crystal & space group & system & method & remark & result \\
\hline
Zr$_{2}$Pt$_{3}$PdSi$_{4}$ & P$\bar{4}$m2 & Pd$_{i}^{0}$ defect, supercell of 40 atoms & DFT-HSE06 & - & density of states within about 0.4 eV of the Fermi energy 0.308 states/eV per atom \\
Co$_{2}$ZrSi$_{2}$ & I4/mmm & Pt$_{Co}$ defect, 1/10 substitution & DFT-HSE06 & - & density of states within about 0.4 eV of the Fermi energy 0.300 states/eV per atom \\
CaCu5-type SrPt$_{5}$ & - & - & r2SCAN+rVV10 & - & density of states within about 0.4 eV of the Fermi energy 0.633 states/eV per atom \\
Ni$_{7}$Cu$_{5}$ & Pmm2 & Al$_{Ni}$ defect (site 3 of 5), 1/21 substitution & DFT-r2SCAN & - & density of states within about 0.4 eV of the Fermi energy 0.855 states/eV per atom; spin polarisation in the vicinity of the Fermi level -56.73 %; highest spin magnetic moment among all atomic sites 0.697 Bohr magnetons \\
WMo$_{3}$Cu$_{2}$Al$_{10}$ & Cmmm & W$_{Mo}^{0}$ defect (next to 12 Al), supercell of 32 atoms & DFT-r2SCAN & - & density of states within about 0.4 eV of the Fermi energy 0.128 states/eV per atom \\
RuPt$_{2}$NiAl$_{4}$ & I4/mmm & Au$_{Ni}$ defect, 1/4 substitution & HSEsol & - & density of states within about 0.4 eV of the Fermi energy 0.241 states/eV per atom \\
Sc3RuGa2Al3 & P31m & Zn substituting for Ga, 1 in 6 & optB88-vdW & - & density of states within about 0.4 eV of the Fermi energy 0.613 states/eV per atom \\
Y2Rh3Au & R-3m & - & BEEF-vdW & - & density of states within about 0.4 eV of the Fermi energy 0.799 states/eV per atom \\
Hf3WAl8 & Cm & - & SOGGA & - & density of states within about 0.4 eV of the Fermi energy 0.483 states/eV per atom \\
LaAg$_{8}$Cu$_{4}$ & C2/m & Au$_{Ag}$ defect (14-fold site), 1/16 substitution & DFT-PBEsol & - & density of states within about 0.4 eV of the Fermi energy 0.352 states/eV per atom \\
CaZn$_{4}$Al$_{2}$ & I4/mmm & - & DFT-r2SCAN & - & density of states within about 0.4 eV of the Fermi energy 0.370 states/eV per atom \\
Mg2Sc2Ti & Fmmm & - & mBEEF & - & density of states within about 0.4 eV of the Fermi energy 0.831 states/eV per atom \\
ScCu$_{2}$Si & Cmcm & V$_{Cu}^{0}$ defect, supercell of 32 atoms & HISS & - & density of states within about 0.4 eV of the Fermi energy 0.317 states/eV per atom \\
LaIr2O6 & P-31m & - & DFT-r2SCAN & - & density of states within about 0.4 eV of the Fermi energy 0.439 states/eV per atom; spin polarisation in the vicinity of the Fermi level -41.70 %; highest spin magnetic moment among all atomic sites 0.883 Bohr magnetons \\
Chevrel phase CaMo$_{6}$Se$_{8}$ & - & - & GFN1-xTB (tight binding) & - & density of states within about 0.4 eV of the Fermi energy 0.718 states/eV per atom \\
HfTi$_{3}$C$_{2}$N$_{2}$ & Pmmm & O$_{N}$ defect (next to 2 Hf and 4 Ti), 25% O doping & DFT (LDA) & - & density of states within about 0.4 eV of the Fermi energy 0.291 states/eV per atom \\
Bi$_{4}$Se$_{2}$S & R$\bar{3}$m & B$_{i}^{0}$ defect, supercell of 28 atoms & rVV10 & - & density of states within about 0.4 eV of the Fermi energy 0.311 states/eV per atom \\
AgAu$_{7}$Sn$_{8}$Sb$_{8}$ & P1 & - & optPBE-vdW & doubtful & density of states within about 0.4 eV of the Fermi energy 0.331 states/eV per atom \\
Sr2PdZn3Ga4 & C222 & Pb substituting for Ga (site 2 of 3), 1 in 12 & OFR2 & - & density of states within about 0.4 eV of the Fermi energy 0.416 states/eV per atom \\
Sc5Ru4Ga & P4/mmm & neutral Ru vacancy (site 2 of 2), 40-atom cell & DFT-PBEsol & - & density of states within about 0.4 eV of the Fermi energy 0.671 states/eV per atom \\
Sr$_{2}$Au$_{6}$Zn$_{3}$ & R$\bar{3}$c & O$_{i}^{0}$ defect, supercell of 44 atoms & DFT-r2SCAN & - & density of states within about 0.4 eV of the Fermi energy 0.317 states/eV per atom \\
Yb$_{5}$Si$_{3}$ & P6$_{3}$/mcm & - & DFT-r2SCAN & doubtful & density of states within about 0.4 eV of the Fermi energy 7.831 states/eV per atom \\
Ag$_{3}$Cd$_{2}$BiO$_{6}$ & C2/m & - & DFT-r2SCAN & doubtful: the average over energy may be far from the value at the Fermi level itself, and can even change the other way & density of states within about 0.4 eV of the Fermi energy 0.195 states/eV per atom \\
Ti5Al2C2N & R-3m & Hf substituting for Ti (next to 3 C), 1 in 20 & DFT-HSE06 & - & density of states within about 0.4 eV of the Fermi energy 0.291 states/eV per atom \\
Rh$_{5}$In$_{6}$ & Immm & - & DFT (LDA) & - & density of states within about 0.4 eV of the Fermi energy 0.436 states/eV per atom \\
TaNbC2 & R-3m & - & DFT-PBEsol & - & density of states within about 0.4 eV of the Fermi energy 0.343 states/eV per atom \\
Mo3SnS6Se2 & P3m1 & Ge substituting for Sn, 1 in 4 & GFN1-xTB (tight binding) & - & density of states within about 0.4 eV of the Fermi energy 0.100 states/eV per atom \\
Mg$_{2}$Rh$_{5}$NiB$_{2}$ & P4/mbm & V$_{Mg}^{0}$ defect, supercell of 40 atoms & DFT-r2SCAN & - & density of states within about 0.4 eV of the Fermi energy 0.546 states/eV per atom; spin polarisation in the vicinity of the Fermi level -23.49 % \\
PdNi$_{5}$ & P$\bar{3}$m1 & Pt$_{Ni}$ defect (site 3 of 3), 5% Pt doping & DFT-r2SCAN & - & density of states within about 0.4 eV of the Fermi energy 1.117 states/eV per atom; spin polarisation in the vicinity of the Fermi level -72.86 %; net spin magnetization integrated over the cell 15.54 Bohr magnetons; highest spin magnetic moment among all atomic sites 0.834 Bohr magnetons \\
Y2RuNi & P4/mmm & Ca substituting for Y, 1 in 16 & DFT-r2SCAN & - & density of states within about 0.4 eV of the Fermi energy 0.433 states/eV per atom \\
VNi$_{14}$Ge & P4/mmm & - & optB88-vdW & - & density of states within about 0.4 eV of the Fermi energy 1.429 states/eV per atom; spin polarisation in the vicinity of the Fermi level -29.73 %; highest spin magnetic moment among all atomic sites 0.521 Bohr magnetons \\
Sc$_{6}$GeS$_{5}$ & C2/m & - & DFT-HSE06 & - & density of states within about 0.4 eV of the Fermi energy 0.366 states/eV per atom \\